Computed values

According to DFT-HSE06, S-substitutional Re in freestanding ML 2H-MoS2 (remark: such sites, shapes and spins missed their lab check) has a Re–Mo bond length to the nearest neighbor (q = -1) of 2.62 Å and a net atomic charge of Re from Bader analysis, charge state -1 of 0.25 e.